Calculated properties

r²SCAN gives a regular Si-Si bond with added H and F near the interface of SiO2 on Si(001) (model 2) (at a depth of 1.9 Å in the Si from interface 1) (remark: one site in one model; shallow levels aren't counted) a stable charge state throughout the Si band gap of 0.00 e. HSE predicts that a Si dangling bond (backed by three Si) with added H near the interface of HfO2/SiO2 on Si(001) (d = 0.7 Å into Si, interface 4: lower Si(001)/SiO2) (remark: one site in one model; shallow levels aren't counted; a lower structure may be missing) has a stable charge state throughout the Si band gap of 0.00 e.